crystal & case & method & remark & harmonic wavenumber (intensity-weighted mean) [cm-1] \\
\hline
bare GaAs(110) & band of the Hf-Cl stretch of Cl bonded to Hf (the lower in wavenumber of 2 such; 2 modes per cell) at the reacting site after the step HfCl4 → HfCl3* + Cl*, cell area 1.4 nm² & DFT (PBEsol) & the product may have lower forms & 360 \\